adsorbed Mo(PF₃)₆ on the Mo–Si-terminated t-MoSi₂(110) surface (t = tetragonal) was studied in rev-vdW-DF2 (remark: this method missed its lab check on binding energies), where its harmonic free energy of adsorption at 10 Pa (200 °C) equals 0.82 eV, its harmonic free energy of adsorption at 10 Pa (300 °C) equals 1.10 eV and its harmonic free energy of adsorption at 10 Pa (400 °C) equals 1.37 eV.

interstitial O near the SiO₂/Si(111) interface (2.9 Å past interface 1 into the amorphous SiO₂, for q = 0 bound to 1 O + 1 Si, for q = -2 bound to 2 Si) was studied in HSE06 hybrid DFT (remark: one site in one model; a metastable level; this method missed its lab check), where its transition level above valence band of Si (0/-1) equals 0.60 eV, its transition level below conduction band of Si (0/-1) equals 0.52 eV, its transition level above valence band of amorphous SiO2 (0/-1) equals 4.14 eV and its transition level below conduction band of amorphous SiO2 (0/-1) equals 3.34 eV.

Within PBEsol on r2SCAN+rVV10 geometries, perovskite CaTiO3 with 2 Nd for Ca and 2 Al for Ti in 8 formula units (one quasi-random cell, stress-free, space group Pm, pseudocubic axes a ≤ b ≤ c) (remark: not checked against measurements) is found to have a mean Born effective charge of O along a of -2.89 e, a mean Born effective charge of O along b of -2.85 e and a mean Born effective charge of O along c of -2.87 e.

An O atom (bonded to Ru; one of 3 alike) of intact adsorbed RuO4 on fluorinated monoclinic HfO₂(001) surface with 7.6 bridging F atoms per nm² (adsorption density 0.95 nm⁻²) was studied in PBEsol ΔSCF on r2SCAN+rVV10 geometries (remark: not checked against measurements; one of several forms of this termination; the surface is metastable, as it has a lower form; less sure, as electrons probably drifted into a level that the hole pulls down), where its core-level O 1s binding-energy shift (relative to O bonded to Ru in gaseous RuO4) equals -1.26 eV.